amorphous SiO2 with 4.1 OH per nm², BCl3 adsorbed, 1.45 nm² cell, gas at 10 Pa
functional: transition-state theory on r2SCAN+rVV10
remark: not checked against measurements; one patch of a glass that a learned potential made; the slab has a lower form
base-10 logarithm of the equilibrium fractional coverage of the intact adsorbate at 250 °C, without reactions: -5.4

bare Ru(0001) slab, tetrakis(dimethylamido)titanium adsorbed on a full inhibitor layer of butanethiol (bound by BuSH → C4H9S* + ½ H2; 5.7 per nm²), supercell area 1.57 nm², p_gas = 10 Pa
functional: transition-state theory on optB88-vdW//r2SCAN+rVV10
remark: not checked against measurements; with estimated vibrations
base-10 logarithm of the equilibrium fractional coverage of the intact adsorbate at 250 °C, without reactions: -8.0

amorphous Si3N4 with 4.3 NH2 and 4.3 NH per nm², RuO4 adsorbed on a full inhibitor layer of acetylacetone (enol) (bound by Hacac + NH2* → C5H7O2* + NH3; 3.4 per nm²), 1.16 nm² cell, gas at 10 Pa
functional: transition-state theory on optB88-vdW//r2SCAN+rVV10
remark: not checked against measurements; one patch of a glass that a learned potential made; the slab has a lower form; with estimated vibrations
base-10 logarithm of the equilibrium fractional coverage of the intact adsorbate at 250 °C, without reactions: -6.9